DFT results

With HSEsol, we obtain for La₂NH₃ (P-3m1) a magnetic moment per atom of 0.00 μB per atom.
With r2SCAN+U, we obtain for Ca₂MoO₄ (C2/m) a max. atomic moment of 1.13 μB, a saturation magnetisation μ_0M_s of 0.00 T and an energy change from FM to the most stable non-FM ordering of -1 meV per magnetic atom.
With r2SCAN+rVV10, we obtain for SnVF₈ (Imm2) a G of 19 GPa and an elastic modulus of 47 GPa.
Calculations on LiMnGeF₇ (Pnn2) with a learned potential, harmonic, on a structure that the potential relaxed and DFT didn't yield a lowest Γ-point optical phonon frequency from a machine-learned potential (negative if imaginary) of 27 cm⁻¹, a maximum phonon frequency at Γ from a machine-learned interatomic potential (no NAC) of 705 cm⁻¹, a MLIP-predicted frequency of the softest cell-doubling mode (negative for an unstable mode) of 17 cm⁻¹, a frequency of the most unstable phonon mode with a machine-learned interatomic potential (negative, or 0 if all modes are stable) of 0 cm⁻¹, a highest phonon frequency from a machine-learned interatomic potential of 710 cm⁻¹ and an average vibrational frequency calculated with a machine-learned force field of 319 cm⁻¹.
Calculations on CsAgTe (Pnma) with r2SCAN meta-GGA yield an ion-clamped dielectric constant (r²SCAN) of 4.10.
With derived from diffusion Monte Carlo on cohesion (with LDA's fixed nodes, against r2SCAN+rVV10), we obtain for ClO₂F (Cm) a decrease in cohesive energy E_coh with diffusion Monte Carlo (DMC) of 0.37 eV per atom.
Calculations on UON (P42/mmc) with HSE06 hybrid DFT yield a theoretical electronic band gap of 1.65 eV.
Calculations on Cu₂MgO₄ (Fd-3m) with r2SCAN+rVV10 yield a formation energy per atom of -1.32 eV per atom.